MnFe5(PO4)6 (P1) by r2SCAN+U => magnetization M 0.03 Bohr magnetons per atom
Sr3WN4 (Pmn21) by r2SCAN => tungsten electric field gradient (Vzz) 18.7 ×10²¹ V/m², tungsten electric field gradient (EFG) asymmetry parameter 0.36
glaserite-type FeNa3O8P2 by r2SCAN+U => volume per atom 11.3 A^3/atom
rhombohedral Na2O6TiU (R3) by r2SCAN shifted to the HSE06 gap with spin–orbit coupling => optical absorption edge at 1 μm⁻¹ (direct transitions only) 3.74 eV, calculated optical absorption onset relative to Eg 0.08 eV, optical absorption edge at 10 μm⁻¹ (direct transitions only) 4.59 eV, α_dir(589 nm) 0.00 per μm, ideal PCE at 0.5 μm absorber thickness (direct transitions only) 0.4 %
trigonal TaTe4Zr (P-3m1) by r2SCAN+rVV10 => closest Ta–Te contact distance 2.81 Å, closest Zr–Te contact distance 2.88 Å
monoclinic Cl8Cs2TlU (P2/m) by r2SCAN+U shifted to the HSE06 gap => calculated optical absorption onset relative to Eg 0.17 eV, optical absorption edge at 10 μm⁻¹ (direct transitions only) 3.81 eV, α_dir(589 nm) 2.7 per μm, ideal PCE at 0.5 μm absorber thickness (direct transitions only) 21.2 %
cubic BiO6Ra2Sm (Fm-3m) by r2SCAN => energy offset between the first and second valence bands 0.00 eV
tetragonal BaInOSr2 (P4/mmm) by r2SCAN+rVV10 => barium 5p occupation number per atom 5.9, EF-referenced center of mass of the occupied Ba 5p partial DOS -13.68 eV, indium 5s occupation number per atom 1.6, EF-referenced center of mass of the occupied In 5s partial DOS -4.88 eV, indium 5p occupation number per atom 3.4, EF-referenced center of mass of the occupied In 5p partial DOS -0.74 eV